Calculated properties

At the GGA-PBEsol level, ZnAlGaSe3Te (P1) (remark: without LO-TO splitting) shows a top zone-centre optical mode of 354 1/cm.

According to GGA-PBEsol, HfTiAl₄ (No. 216) (remark: without LO-TO splitting) has a top zone-centre optical mode of 530 1/cm.

At the r2SCAN meta-GGA level, BeAl2SiP4 (I-42m) shows a mean atomic volume of 18.6 Å3/atom.

At the r2SCAN meta-GGA level, BeMgCd₂Te₄ (No. 8) shows an average bond length from Cd to its 4 closest atoms of 2.806 Å and an average bond length from Mg to its 4 closest atoms of 2.820 Å.